Calculated properties

## In₄GaAlP₂As₄ in P1
SCAN+rVV10 results
energy of mixing from Ga5AlP2As4 and In5AlP2As4 in the R3 structure: 7.828 meV/atom